Within vdW-DF3-opt1, the (001) face of TiNb4C4 (space group I4/m, No. 87) (4.4 Å thick) is found to have a work function φ of 3.7 eV. The (10-10) face of Sc2ZrN3 (space group P-3m1, No. 164) (13.8 Å thick) was studied in hybrid DFT (HSE06), where its work function φ equals 4.0 eV. Within DFT (r2SCAN), the (11-20) surface of TiNbMo (space group P3m1) (8.9 Å film) is found to have a work function φ of 4.5 eV. The (100) face of NbW (space group P4/nmm, No. 129) (11.3 Å thick) was studied in MS1, where its work function φ equals 4.5 eV. Within hybrid DFT (HSE06), a (110)-cut slab of MgPtIn (thickness ~11 Å, Pb replacing the outermost In atoms) is found to have a work function φ of 4.0 eV. Within SG4, the (100) face of Hf2Te3 (space group P2_1/m, No. 11) (13.9 Å thick) is found to have a work function φ of 4.2 eV. The (10-10) face of Zr6CN2 (space group P-31m, No. 162) (19.6 Å thick) was studied in DFT (r2SCAN), where its work function φ equals 3.1 eV. Within DFT (r2SCAN), the (010) face of Ag5Cu4 (space group Fmm2, No. 42) (17.6 Å thick) is found to have a work function φ of 4.3 eV. Within vdW-DF3-opt1, the (100) face of CaRhSb2 (space group P4/nmm, No. 129) (10.8 Å thick) is found to have a work function φ of 4.3 eV. Within DFT (PBEsol), the (010) face of K2Cd3SnP4 (space group Cm, No. 8) (6.4 Å thick) is found to have a work function φ of 4.1 eV. The (100) surface of Cu2GeSSe2 (space group Imm2) (11.7 Å film) was studied in DFT (r2SCAN), where its work function φ equals 5.3 eV. Within r²SCAN+SOC, the (100) surface of CaAu4Cd2 (space group I4/mmm) (3.5 Å film) is found to have a work function φ of 4.9 eV. The (11-20) face of Co4ZnGa3 (space group R-3m, No. 166) (4.0 Å thick) was studied in DFT (r2SCAN) (remark: doubtful: the cells may be in different spin or electronic states, so their differences needn't come from the stated change), where its work function φ equals 4.6 eV. The (001) surface of PtCu2 (space group I41/amd) (11.1 Å film) was studied in r²SCAN+SOC, where its work function φ equals 5.2 eV. The (100) surface of VPd2 (space group Immm) (4.0 Å film) was studied in DFT (PBEsol), where its work function φ equals 4.7 eV. Within DFT (r2SCAN), a (001)-cut slab of SrNi2Ga2 (~9 Å thick, indexed on the ordered crystal's axes, outermost Ni replaced by Au) is found to have a work function φ of 4.2 eV. Within HSE12s, the (100) surface of Pt4Pd3Sb (space group I4/mmm) (6.0 Å film) is found to have a work function φ of 5.2 eV. The (10-10) surface of Mg2HfPt3 (space group P-3m1) (11.8 Å film) was studied in hybrid DFT (HSE06), where its work function φ equals 3.7 eV. The (001) face of Au3Sn2Ge2 (space group C2/m, No. 12) (18.7 Å thick) was studied in DFT (PBEsol), where its work function φ equals 4.6 eV. Within hybrid DFT (HSE06), the (100) face of Pd2Ni (space group C2/m, No. 12) (9.8 Å thick) is found to have a work function φ of 4.5 eV. Within DFT-LDA, the (100) surface of Au8InSn2 (space group C2/m) (22.1 Å film) is found to have a work function φ of 4.6 eV. The (010) face of Nb2TiVO8 (space group Imm2, No. 44) (10.0 Å thick) was studied in DFT (PBEsol) (remark: doubtful: a label or description may not fit the structure that was computed), where its work function φ equals 4.5 eV. The (110) face of Sc5CoNi4 (space group P4/mmm, No. 123) (6.6 Å thick) was studied in DFT (r2SCAN) (remark: doubtful), where its work function φ equals 3.7 eV. The (100) face of CaCu4Zn4 (space group I4/m, No. 87) (8.2 Å thick) was studied in rMS-RPBEl (remark: doubtful: the cells may differ in a second way, such as a distortion that only some of them made, so their differences needn't come from the stated change), where its work function φ equals 3.6 eV. Within DFT (r2SCAN), a (0001)-cut slab of Au3Sb2 (thickness ~8 Å, Ni replacing the outermost Au atoms) is found to have a work function φ of 4.3 eV. The (10-10) surface of Pt3B2 (space group R-3c) (3.4 Å film) was studied in r²SCAN+SOC, where its work function φ equals 5.2 eV. Within r²SCAN+SOC, the (11-20) face of RbWCl6 (space group R-3m, No. 166) (9.5 Å thick) is found to have a work function φ of 5.4 eV. Within BEEF-vdW, the (010) face of YPtAg (space group Cmcm, No. 63) (4.8 Å thick) is found to have a work function φ of 2.9 eV. Within DFT (r2SCAN), the (111) face of Co8N (space group Fm-3m, No. 225) (16.4 Å thick) is found to have a work function φ of 5.2 eV. The (110) face of Ti2NbSn (space group Ama2, No. 40) (6.4 Å thick) was studied in DFT (PBEsol), where its work function φ equals 3.9 eV. Within HSE12s, the (110) face of TaTcIrAl (space group F-43m, No. 216) (13.1 Å thick) is found to have a work function φ of 4.6 eV. Within BEEF-vdW, the (100) face of Mo3CoNi2Si3 (space group Imm2, No. 44) (7.4 Å thick) is found to have a work function φ of 4.9 eV.